At the HSE06 hybrid DFT level, a (110) film of Ir1 W1 (about 8 Å thick ({100} on the underlying cubic axes), with Co for the outermost Ir) shows a density of states within about 0.2 eV of the Fermi level of 0.457 states/eV per atom, a spin polarisation near the Fermi level of -13.75 % and a largest spin moment on one atom of 1.859 μB.